compound & symmetry & theory & result \\
\hline
orthorhombic Co$_2$ScSiC & Cmcm, orthorhombic & r²SCAN & imaginary part of the dielectric constant due to interband transitions at 3 eV 13; imaginary part of the dielectric constant due to interband transitions at 5 eV 9.4 \\
tetragonal RuMo$_2$V$_3$ & P4/mmm, tetragonal & r²SCAN & D(E$_F$) 0.64 per eV per atom \\
orthorhombic yttrium oxytungstate & P2$_1$2$_1$2$_1$, orthorhombic & r²SCAN & n(Y 4d) per atom summed over filled states 1.1; yttrium 4d band centre (filled states only, valence band top at zero) -2.61 eV; n(W 5d) per atom summed over filled states 3.0; tungsten 5d band centre (filled states only, valence band top at zero) -4.14 eV; n(O 2p) per atom summed over filled states 4.9; oxygen 2p band centre (filled states only, valence band top at zero) -2.01 eV \\
monoclinic MoRbBr$_6$ & C2/c, monoclinic & r2SCAN+U+rVV10 & μ$_{0M}$ 0.045 T \\